Computed values

crystal & symmetry & case & functional & computed largest energy gap near the Fermi level [eV] & computed energy gap between occupied and unoccupied states [eV] \\
\hline
phase III sodium sulphate & - & neutral sodium vacancy ($\mathrm{V_{Na}}$) (4-fold site), 28-atom host supercell & r2SCAN & 5.960 & 0.000 \\
ZnHgTe$_{2}$ & P$\bar{4}$m2 & - & r2SCAN & 0.561 & 0.561 \\